Formula & Symmetry & Case & Method & Remark & Result \\
\hline
LiCuBr2 & - & sheet, +1% uniaxial strain in its plane, at right angles to a shortest lattice vector & DFT (LDA) & doubtful: the reference from which the result counts may be unsound & ionization potential 5.67 eV \\
Ga$_{4}$NPAs$_{2}$ & I$\bar{4}$, #82 & - & HSE06@PBE & - & calculated band gap 1.18 eV \\